Calculated properties

formula & space group & method & remark & E_f [eV/atom] \\
\hline
Sn₃Cu₂Ag₂Pd₅ & Imm2, orthorhombic & BEEF-vdW & doubtful: it includes the strain energy of another functional's geometry & -0.2 \\